First-principles data

amorphous MgAl2O4, interstitial O, mean over sites by hybrid DFT (HSE06) (remark: this method failed its lab check; a learned potential made the glass) → (1+/0) defect level above the top of the valence band 0.80 eV, (1+/0) defect level below the bottom of the conduction band 4.37 eV, (0/1-) defect level above the top of the valence band 1.78 eV, (0/1-) defect level below the bottom of the conduction band 3.39 eV, (1-/2-) defect level above the top of the valence band 1.83 eV, (1-/2-) defect level below the bottom of the conduction band 3.35 eV
glassy (Ta2O5)0.323(La2O3)0.29(HfO2)0.387 by r2SCAN+rVV10 (remark: a learned potential made the glass) → ρ 7.696 g/cm3, tensile modulus 86.388 GPa, average coordination number of the cations 6.520, avg. bond length 2.223 Å, formation energy -3.491 eV per atom
amorphous Ge23Sb23Te54 by r2SCAN+rVV10 (remark: a learned potential made the glass) → ρ 5.724 g/cm3, tensile modulus 24.237 GPa, average coordination number 2.827, avg. bond length 2.818 Å, formation energy 0.033 eV per atom
glassy (SiO2)0.726(B2O3)0.159(P2O5)0.115 by DFT (r2SCAN) (remark: a learned potential made the glass) → zero-frequency dielectric constant 3.912
a-Mo54Fe40P6 (at.%) by DFT (r2SCAN) (remark: a learned potential made the glass; some cells are partly ordered) → harmonic heat capacity at 100 K 0.195 kJ/(kg K), harmonic heat capacity at 150 K 0.253 kJ/(kg K), harmonic heat capacity at 200 K 0.281 kJ/(kg K), harmonic heat capacity at 250 K 0.296 kJ/(kg K), harmonic heat capacity at room temperature 0.305 kJ/(kg K), harmonic heat capacity at 400 K 0.315 kJ/(kg K)
glassy Sn11Ge28Te61 (at.%) by r2SCAN with HSE06's shift (remark: a learned potential made the glass) → refractive index at a wavelength of 1550 nm 4.635
glassy Ge32Sb20S48 (at.%) by r2SCAN+D3 (remark: a learned potential made the glass) → formation energy -0.145 eV per atom
glassy O60La40, holes trapped by the film itself by hybrid DFT (HSE06) (remark: this method failed its lab check; a learned potential made the glass) → standard deviation of the thermodynamic transition level ε(+2/+1) with respect to the VBM, over sites 0.11 eV, standard deviation of the thermodynamic transition level ε(+1/0) with respect to the VBM, over sites 0.08 eV, standard deviation of the thermodynamic transition level ε(+2/0) with respect to the VBM, over sites 0.08 eV
glassy (TiO2)0.571(Ta2O5)0.149(Nb2O5)0.042(TeO2)0.238 by r2SCAN+rVV10 (remark: a learned potential made the glass) → ion-clamped dielectric constant 4.93, zero-frequency dielectric constant 25.5
glassy Si0.46Sr0.25B0.22Mg0.07O0.75N0.54 by r2SCAN+rVV10 (remark: a learned potential made the glass) → avg. bond length 2.030 Å, formation energy -2.202 eV per atom
glassy Si0.65Al0.3Ca0.05O0.69N0.74 by r2SCAN+rVV10 (remark: a learned potential made the glass) → mean Born effective charge of aluminum 2.77 e, mean Born effective charge of calcium 2.50 e, mean Born effective charge of nitrogen -2.27 e, mean Born effective charge of oxygen -1.93 e, mean Born effective charge of silicon 3.18 e
glassy P9Se91 (at.%) by r2SCAN+rVV10 (remark: a learned potential made the glass; this method failed its lab check; its conductivities tend to be low) → κAF(300 K) 0.135 W/m-K, heat diffusivity at room temperature 0.105 mm²/s